Simulation summary

otherwise H-terminated Si(110), band of the wag of SiH2 bonded to Cl and Si (one mode per cell) at the reacting site before the step SiH2Cl* → SiH* + HCl(g) (at two bonded surface atoms (Si-SiH2Cl and Si-H)), A_cell = 1.3 nm² | PBEsol (remark: not checked against measurements) | infrared intensity (per cell, field normal to the surface): 86 km/mol
(101) facet of SiO2 (α-cristobalite) terminated by NH2 at an areal density of 4.9 nm⁻², band of the Si-N stretch of NH2 bonded to Si (mixed with the motion of the slab's own bonds; one mode per cell) at the reacting site before the step N-H* + SiMe3(NMe2) → N-SiMe3* + HNMe2, A_cell = 1.6 nm² | rev-vdW-DF2 (remark: not checked against measurements; one of several forms of this termination) | infrared intensity (per cell, field normal to the surface): 48 km/mol